Computed values

HfO2 (Pca21), W on Hf's site, net spin 3 μB at charge -1 and 2 μB at charge -2; HISS (remark: one charge is never the lowest (negative U); such values missed their lab check); E_opt (vertical), electron photoionization to the conduction band from charge -2 2.30 eV; classical (Franck-Condon) emission energy for radiative hole capture at charge -2 4.67 eV